Calculated properties

TM gives Sr2SiS4 (space group Ama2) a hole mass (harmonic mean over directions) of 1.513 m_e.